DFT results

Ga6P4SbAs [#8] by HSE06@PBE → computed bandgap 1.53 eV
Hf3Ti2Si3 [P63/mcm] by GGA-PBEsol → computed bandgap 0.00 eV
wurtzite boron phosphide by PW91 → computed bandgap 1.25 eV [measured: BP (phase not stated): band gap 2.1 eV (approximate value)]
Mg3ZnO4 [C2/m], -2.4% biaxial strain in the (001) plane by r2SCAN meta-GGA → computed bandgap 4.29 eV
ZnSiN2 (zinc silicon nitride) [#156], +1.2% (0001) biaxial strain by GW (G0W0@PBE) → computed bandgap 1.64 eV
MgCoO2 [#166], 8 GPa by vdW-DF2 → computed bandgap 0.00 eV
AlGaCO [#160], 20 GPa by HSE06+SOC (remark: doubtful: so small a gap may close between the k-points) → computed bandgap 0.07 eV
TaNbNi2Al4 [#8], 10 GPa by WC → computed bandgap 0.00 eV
NaBiF4 [R-3m] by GW (G0W0@PBE) → computed bandgap 7.14 eV
paraelectric LiNbO3 [R-3c] by HSE03 → computed bandgap 3.55 eV [measured: LiNbO3 (trigonal, R3c): band gap 4.2 eV (single crystal)]
Zr3TiO8 [P4/mmm] by GGA-PBEsol → computed bandgap 1.44 eV
Sr2ZrTiO6 [P4/mmm] by AM05 → computed bandgap 1.73 eV
cubic rubidium sulphide by WC → computed bandgap 1.96 eV
Sc2InN3 [#164], +2% (10-10) biaxial strain by DFT-LDA → computed bandgap 0.57 eV
W2MoS3Se3, sheet, biaxially strained in plane by +1% by GGA-PBE → computed bandgap 1.50 eV
CuAu-ordered GaInSb2 [P-4m2] by PBE+D3 → computed bandgap 0.00 eV [measured: Ga0.5In0.5Sb (alloy, F-43m): band gap 0.43 eV]
NbZrTi2Si4 [#47] by GGA-PBE → computed bandgap 0.00 eV
Ba2TiTaO6 [#123], -2% (001) biaxial strain by PBE+rVV10L → computed bandgap 0.00 eV
HfZrO4 [I-4m2] by GW (G0W0@PBE) → computed bandgap 5.90 eV
Ti2Sn [P63/mmc], at 2.5 GPa by revPBE → computed bandgap 0.00 eV
In2Ga2P3As [#160], uniaxially strained by +1% along [0001] by HSE06 hybrid DFT → computed bandgap 0.95 eV
ErGa3 [Pm-3m], at 15 GPa by AM05+U → computed bandgap 0.00 eV
In4AlN3As2 [#160] by revPBE → computed bandgap 0.00 eV
MoPtS4 [#187] by rev-vdW-DF2 → computed bandgap 0.00 eV